Simulation summary

DFT-PBEsol predicts that Na2LiRhH6 (Fm-3m) has a minimum optical phonon frequency ω_min at the Γ point (imaginary modes negative) of 165.3 cm-1, a direction-averaged optical dielectric constant of 4.297, a polarization-averaged long-wavelength refractive index of 2.073 and a linear birefringence (e-ray index minus o-ray index) of 0.000. SevenNet-l3i5 (machine-learned potential) gives Co2Cu5Al (R-3m) an isotropic shear modulus μ (Hill approximation) of 54.36 GPa, a VRH Young's modulus of 148.7 GPa, a second-order elastic constant C11 of 277.2 GPa, a second-order elastic constant C12 of 150.5 GPa, a second-order elastic constant C13 of 123.2 GPa and a second-order elastic constant C33 of 334.1 GPa. rVV10 predicts that an atomically thin sheet of CrTe2I (No. 12) (layer number N = 1) has an ionization energy of 5.27 eV. Measurements on KNa2Sb (Fm-3m) find a band gap of 1.0 eV (cubic, AlCu2Mn type, p-type). rev-vdW-DF2 predicts that KNa2Sb (No. 225) has a computed E_gap of 0.80 eV. DFT-PBEsol gives RuPt2Ni2Al5 (No. 99) a minimum optical phonon frequency ω_min at the Γ point (imaginary modes negative) of 59.03 cm-1. WC gives a neutral Zn antisite on the Hg site (site 2 of 2) in Cd3Hg2Zn3S8 (No. 156) (pure-element reservoirs, 48-atom supercell) (remark: doubtful: it includes the strain energy of another functional's geometry) an energy of formation of -1.20 eV. DFT-PBEsol predicts that a vanadium-for-Nb substitution (site 3 of 6) in HfNb6MoN8 (No. 25) (substitution level 1/12) has a near-Fermi-level density of states (DOS, window half-width ≈ 0.4 eV) of 0.290 states/eV per atom. DFT-r2SCAN predicts that a neutral F interstitial in CaZn3F8 (Cm) (36-atom cell) has a maximum host-atom displacement of 0.789 Å. DFT-r2SCAN gives the (11-20) surface of HgSbAs (P3m1) (4.0 Å film) an ionization energy of 4.70 eV. DFT-r2SCAN predicts that a Pd7Au5(100) slab (No. 12) (19.2 Å thick film) has a specific surface energy of 1.36 J m⁻². DFT-r2SCAN gives Au6ZnCu (No. 123) a computed E_gap of 0.00 eV. BEEF-vdW predicts that Au substituting for Cd (next to 1 S and 3 Se) in Cd5HgS2Se4 (P3) (1 in 15) (remark: doubtful: the moment doesn't fit the electron count, so bands are partly filled on this k-mesh) has a net magnetic moment of the simulation cell (spin only) of 0.726 Bohr magnetons and a maximum local spin moment of 0.140 Bohr magnetons.